## the reaction MoH2(EtCp)2* → MoH(EtCp)2* + H* on Mo(110)
rev-vdW-DF2 results
remark: it probably has a faster way to split
transition-state Mo–H bond length for the bond being broken: 2.29 Å
abs(ν$_{imag}$) at the TS, rigid slab: 508 1/cm
Q$_{ads}$^TS (Bader, net): -1.59 e
ΔZPE‡ (forward): -0.07 eV